DFT results

Compound  Space group  System  Functional  Remark  Result  experiment
FeIr2Rh  I-4m2  at 4 GPa  LAK  -  net magnetic moment μ 0.95 μ_B/atom  -
Ir3Si2Al  P4/mmm, No. 123  -  PET-OMAD-S (machine-learned potential)  -  bulk modulus 242 GPa  -
L12 VPt3  -  -  LAK  -  electronic DOS in a window of about ±0.2 eV centered on the Fermi energy 0.822 states/eV per atom; avg. Fermi velocity vF 3.145 10⁵ m/s; degree of spin polarisation around EF 43.37 %; highest spin magnetic moment among all atomic sites 1.736 μB  VPt3 (phase not stated): ordered moment 1 μB (for V, 1.7 K, atomically ordered)
ordered CsCl0.5Br0.5  P4/mmm, No. 123  -  r2SCANh  -  V/N 46.0 Å³ per atom  -
K4NiP2S8  P-1, No. 2  -  evGW@r2SCAN  -  calculated VBM–CBM gap 4.30 eV  -
Ag2Zn2AlGaSe6  P1, No. 1  -  hybrid DFT (HSE06)  -  V/N 24.4 Å³ per atom  -
NbRh7  Fm-3m, No. 225  -  hybrid DFT (HSE06)  -  bulk modulus 287 GPa  -
wurtzite zinc telluride  -  +3% biaxial strain in the (11-20) plane  PBEsol+D3(BJ)  -  frequency of the lowest Γ-point optical mode (negative values denote imaginary frequencies) 39.03 cm⁻¹  -
K2HfI6  R-3  -  GW (G0W0@PBEsol)  -  calculated VBM–CBM gap 3.88 eV  -
YWO4  Cmmm  -3% biaxial strain in the (001) plane, other dimensions held  DFT (r2SCAN)  without LO-TO splitting  highest optical phonon frequency at Γ 887 cm⁻¹  -
TiIrGeSi  P4mm  on the lattice of RuIrGeSi  DFT (r2SCAN)  -  electronic DOS in a window of about ±0.2 eV centered on the Fermi energy 0.448 states/eV per atom; avg. Fermi velocity vF 4.303 10⁵ m/s; intraband plasma frequency ωp (isotropic average) 4.866 eV; bare in-plane plasma frequency ωp,ab 5.073 eV; intraband plasma frequency ωp (E ∥ c) 4.423 eV; orientation-averaged ρλ product 12.56 10⁻¹⁶ Ω m²  -
SnSi4C  Imm2  -  DFT (r2SCAN)  -  a-axis length 3.668 angstrom; b-axis lattice constant 3.780 angstrom; unit-cell parameter c 16.05 angstrom; crystal density 3.629 g/cm3; mean nearest-neighbour distance 2.221 angstrom  -
Cs2NaGaI4  P2/m  -  vdW-DF3-opt1  -  formation energy -1.45 eV atom⁻¹  -
Nb8Al  Fmmm  -  SevenNet-l3i5 (machine-learned potential)  -  frequency of the lowest Γ-point optical mode (negative values denote imaginary frequencies) 70.00 cm⁻¹  -
KHgF  P4/nmm  -  DFT (PBEsol)  -  polycrystalline shear modulus in the Voigt-Reuss-Hill approximation 7.64 GPa; Young's modulus (Voigt–Reuss–Hill average) 20.13 GPa; C11 37.39 GPa; C12 22.09 GPa; C13 11.38 GPa  -
Ti2WCu  P4/mmm  -  vdW-DF-C09  -  electronic DOS in a window of about ±0.2 eV centered on the Fermi energy 0.968 states/eV per atom; avg. Fermi velocity vF 3.375 10⁵ m/s  -